Q: What does PET-MAD-S 1.6 (machine-learned potential) give for Sc₃Ru₂In₃ in P6̄2m?
A: The bulk modulus B_0 is 91 GPa.